{"compound": "Cs2RuI6", "space_group": "Fm-3m", "method": "r²SCAN-L", "remark": "doubtful: it includes the strain energy of another functional's geometry", "ΔEf [eV per atom]": -1.01}
{"compound": "Co4FeNb", "space_group": "F-43m, No. 216", "method": "PET-OMat-S (machine-learned potential)", "ΔEf [eV per atom]": -0.06}
{"compound": "MgCdZn2Se4", "space_group": "Pmm2", "method": "DFT (LDA)", "remark": "doubtful: it includes the strain energy of another functional's geometry", "ΔEf [eV per atom]": -0.75}
{"compound": "Ni4Co4N", "space_group": "I4/mmm, No. 139", "system": "1 + 1 superlattice", "method": "DFT (LDA)", "remark": "doubtful: it includes the strain energy of another functional's geometry", "ΔEf [eV per atom]": -0.02}
{"compound": "alpha-AgGaO2", "space_group": "R-3m", "method": "r²SCAN+D3(BJ)", "ΔEf [eV per atom]": -1.44}
{"compound": "Ti4CO2N", "space_group": "P4/mmm, No. 123", "system": "1 + 1 superlattice", "method": "DFT (LDA)", "remark": "doubtful: it includes the strain energy of another functional's geometry", "ΔEf [eV per atom]": -2.22}
{"compound": "In2Ag", "space_group": "P63/mmc, No. 194", "method": "optB88-vdW", "ΔEf [eV per atom]": 0.03}
{"compound": "IrRhCo8", "space_group": "P2/m", "system": "1 + 1 superlattice", "method": "mBEEF", "remark": "doubtful: it includes the strain energy of another functional's geometry", "ΔEf [eV per atom]": -0.04}
{"compound": "L12 Zn3Ti", "method": "OFR2", "remark": "doubtful: it includes the strain energy of another functional's geometry", "ΔEf [eV per atom]": -0.20}
{"compound": "Fe6WMo", "space_group": "C2/m, No. 12", "system": "2 + 2 superlattice", "method": "PET-OMat-S (machine-learned potential)", "ΔEf [eV per atom]": 0.06}
{"compound": "Ni3Cu3MoTa", "space_group": "P-6m2, No. 187", "system": "1 + 1 superlattice", "method": "DFT-PBEsol", "ΔEf [eV per atom]": 0.08}
{"compound": "BaHgO2", "space_group": "R-3m", "method": "DFT-PBEsol", "ΔEf [eV per atom]": -1.69}